First-principles data

formula & space group & system & functional & remark & result \\
\hline
Pt2BaP3 & No. 14 & Pd(Pt) center (site 1 of 3), 1 in 8 & TPSSh & - & calculated largest gap near EF 0.495 eV; calculated HOMO-LUMO gap 0.495 eV \\
PtIrSi & No. 216 & Ge(Si) center, 1 in 8 & HSE06 & - & DOS within ~0.4 eV of EF 0.259 states/eV per atom \\
Pd2Ca3As4 & No. 12 & (110)-oriented surface, 8.1 Å film & HSE06 & - & vacuum work function 3.7 eV \\
MgHg2Zn2Te5 & Imm2 & (100) surface, 8.9 Å film & HISS & doubtful: it includes the strain energy of another functional's geometry & γ_surf 0.2 J/m2 \\
NaFeAlH6 & P312 & neutral F interstitial, 72-atom cell & WC & - & M_tot per cell 1 μ_B \\
Mo3Ta & No. 129 & (101)-oriented surface, 9.2 Å film & r2SCAN+SOC & - & DOS within ~0.2 eV of EF 0.763 states/eV per atom \\
BiIrTh & No. 216 & (110)-oriented surface, 12.0 Å film & PET-MAD-S 1.6+D3(BJ) (machine-learned potential) & - & γ_surf 1.3 J/m2 \\
Pd4Sr2P3 & No. 119 & (100)-oriented surface, 4.2 Å film & PBEsol & - & γ_surf 1.2 J/m2 \\
Pt3Ge2 & No. 63 & Ta(Ge) center (7-fold site), 1 in 12 & r2SCAN+SOC & - & DOS within ~0.4 eV of EF 0.367 states/eV per atom \\
HfGeO4 & No. 18 & (001)-oriented surface, 11.0 Å film & LDA & - & valence band maximum below the vacuum level 4.6 eV \\
La6Te3SeS2 & No. 12 & (010)-oriented surface, 19.3 Å film & vdW-DF & doubtful: it includes the strain energy of another functional's geometry & γ_surf 0.9 J/m2 \\
yuanjiangite (SnAu) & - & Pd(Sn) center, 6.25% Pd & vdW-DF3-opt2 & - & DOS within ~0.4 eV of EF 0.376 states/eV per atom \\
Y5Si3 & No. 140 & neutral V(Si) center (10-fold site), 32-atom cell & HSE06 & - & DOS within ~0.4 eV of EF 0.850 states/eV per atom \\
Ag4Au7Pd & No. 2 & neutral V(Ag) center (next to 3 Ag and 9 Au), 24-atom cell, from the pure elements & LDA & doubtful: it includes the strain energy of another functional's geometry & E_form 1.7 eV \\
CuMgP & No. 186 & (10-10)-oriented surface, 10.2 Å film & r2SCAN+rVV10 & - & vacuum work function 4.3 eV \\
La2Sr & No. 164 & - & SevenNet-0 (machine-learned potential) & without LO-TO splitting & highest-frequency Γ mode without LO–TO splitting 78 cm^-1 \\
Sn2ReMoS8 & No. 187 & Al(Sn) center, 25% Al & r2SCAN-L & - & DOS within ~0.4 eV of EF 0.325 states/eV per atom \\
Ta3NbSe8 & P-3m1 & - & HSE06+D3(BJ) & - & DOS within ~0.4 eV of EF 0.398 states/eV per atom; E_mix (ref. TaSe2 and NbSe2, both P-3m1) -1.335 meV per atom \\
Mo3VNb & No. 63 & (001)-oriented surface, 8.8 Å film & r2SCAN+D3(BJ)-ATM & - & γ_surf 3.1 J/m2 \\
Zr4C2SbS & No. 187 & - & r2SCAN & - & unit cell dimension a 3.438 Å; c 13.11 Å; volumetric mass density 6.717 g/cm3; mean nearest-neighbour distance 2.463 Å; shortest interatomic distance 2.329 Å \\
MgHfIr2 & Fm-3m & (110) surface, 11.2 Å film & MS1 & doubtful & DOS within ~0.2 eV of EF 0.514 states/eV per atom \\
Heusler GaRu2Mn & - & - & PBEsol & not the ground state & DOS within ~0.2 eV of EF 0.335 states/eV per atom; mean magnitude of the group velocity on the Fermi surface 3.479 10⁵ m/s; spin polarisation near the Fermi level 62.80 %; largest local spin magnetic moment μ_spin 2.501 μ_B \\
Ga2In5P4As3 & No. 8 & - & PBEsol & - & calculated largest gap near EF 0.241 eV; calculated HOMO-LUMO gap 0.241 eV \\
Y5Sc4Rh4 & I4/m & - & PET-MAD-S 1.6 (machine-learned potential) & - & lowest Γ-point phonon frequency excluding acoustic modes (imaginary reported as negative) 49.47 cm^-1 \\
Cr2Rh2C & R-3m & (10-11) surface, 4.7 Å film & PBEsol & - & γ_surf 2.7 J/m2 \\
ordered In0.25Ga0.5Al0.25As & No. 121 & Ge(Ga) center, 1 in 10 & LDA+SOC & - & calculated HOMO-LUMO gap 0.000 eV \\
GaMnSi & No. 139 & (001)-oriented surface, 9.2 Å film & LDA & doubtful: it includes the strain energy of another functional's geometry & γ_surf 1.2 J/m2 \\
Ir3In7 & Im-3m & Ni substituting for Ir, 1 in 12 & r2SCAN & - & substitution energy E_sub 0.1 eV \\
HgZn2Cd3O6 & No. 12 & - & r2SCAN & - & volumetric mass density 8.617 g/cm3; mean nearest-neighbour distance 2.208 Å; unit cell dimension a 5.678 Å; b 9.778 Å; c 5.660 Å; interaxial angle β in the conventional cell 110.3 ° \\
In3GaSe3S & Pmc21 & - & HSE06+D3 & - & unit cell dimension a 3.918 Å; b 6.787 Å; c 16.95 Å; volumetric mass density 5.034 g/cm3; mean nearest-neighbour distance 2.521 Å; average interlayer distance d 8.475 Å \\
MoTaAs2 & No. 164 & - & PBEsol & - & formation energy -0.4 eV per atom \\
Ti6Ba2O13 & No. 12 & Y(Ti) center (site 3 of 3), 1 in 12 & r2SCAN+SOC & - & DOS within ~0.4 eV of EF 0.297 states/eV per atom \\